Calculated properties

Crystal  Symmetry  Theory  Remark  E_f [eV/atom]  observed
HfTi3Ge4  Pmmm  SCAN  doubtful: it includes the strain energy of another functional's geometry  -0.53  -
tetragonal MgNaAsO4  I-4, tetragonal  GGA-PBEsol  -  -1.96  -
Ru8Ga  I4/mmm  HSE  -  0.01  -
orthorhombic Al3Ru3TaTi  Pmm2, orthorhombic  RPA@r²SCAN  -  -0.41  -
tetragonal Nb2BaLi2O7  I4/mmm, tetragonal  LDA  -  -3.11  -
trigonal Ag3LaSb2  P-3m1, trigonal  SevenNet-l3i5 (machine-learned potential)  -  -0.41  -
BaMn2PBi  I4mm  MACE-MPA-0 (machine-learned potential)  not the ground state  -0.43  -
AgIn4I5  R-3m  PET-OMat-S (machine-learned potential)  -  -0.51  -
C6H6S6  P21/c  HSE06+D3(BJ)  doubtful: it includes the strain energy of another functional's geometry  0.04  -
tetragonal LiO2F  P42/ncm, tetragonal  SevenNet-l3i5+D3(BJ) (machine-learned potential)  -  -0.19  -
In5Ga2Sb7  R3m  SG4  -  -0.01  -
cubic TiBaO3  -  r²SCAN  -  -3.40  TiBaO3 (P4mm): formation enthalpy = -1659.8 kJ/mol (298 K)
monoclinic ordered AsSbSe1.5Te1.5  Pm, monoclinic  HSE  doubtful: it includes the strain energy of another functional's geometry  0.08  -
TiCo2PtSi5  P3m1  MS2  doubtful: it includes the strain energy of another functional's geometry  -0.40  -
rhombohedral Ge3Ga2Se3Te3  R3m, rhombohedral  LDA  doubtful: it includes the strain energy of another functional's geometry  -0.24  -
Y4Rh3Pt  P4/mmm  HSE  doubtful: it includes the strain energy of another functional's geometry  -1.12  -
MgTi3C  Pm-3m  HSE  doubtful: it includes the strain energy of another functional's geometry  -0.40  -
ZrHgS2  R-3m  r²SCAN  -  -1.33  -
orthorhombic ordered Zr0.5Ti2.5GaO  Amm2, orthorhombic  HSE  -  -1.38  -
trigonal RuSrTeO6  P312, trigonal  HSE  -  -1.60  -
trigonal Zn5Pb3S6Te2  P3m1, trigonal  r²SCAN+rVV10+SOC  -  -0.59  -
orthorhombic VNb2Ti3GeSi2  Amm2, orthorhombic  GGA-PBEsol  -  -0.60  -
NbSn2S6  C2/m  HSE06+D3(BJ)  doubtful: it includes the strain energy of another functional's geometry  -0.72  -
double perovskite CuCs2SbCl6  -  r²SCAN  -  -1.48  -